DFT results

(010) NiGeSb surface (space group Pbca, orthorhombic)
functional: DFT (r2SCAN)
adsorption energy of the undissociated H2O molecule with the r²SCAN meta-GGA: -0.21 eV

Al7InBiLa7O24 (space group P1, triclinic)
functional: r2SCANh
cell volume per atom: 11.2 Å³/atom

Ga7InCu8O16 (space group P1, triclinic), gap: HSE06, wavelength: 589, thickness: 500
functional: r2SCAN with independent particles and HSE06's gap
polarization-dependent absorption edge shift: 0.08 eV
α at λ = 589 nm: 14.04 per μm
photovoltaic efficiency limit for an absorber thickness of 500 nm: 31.0 %
IPA optical dielectric constant: 5.59

CrIn3O6 (space group Ia-3, cubic)
functional: r2SCAN+U+rVV10
ΔHf: -2.02 eV per atom